With GGA-PBEsol, we obtain for V3Mn2Fe (P-3m1) a compression modulus of 265 GPa.

With r2SCAN+U, we obtain for Li₄Co₂(PO₄)F₅ (Cmc2₁, #36) a compression modulus of 66 GPa.

Calculations on AgSbSe (P2₁/c, #14) with r²SCAN yield a compression modulus of 40 GPa.

Calculations on Mo₃Fe₂SiC (Fd3̄m, #227) with r²SCAN yield a compression modulus of 262 GPa.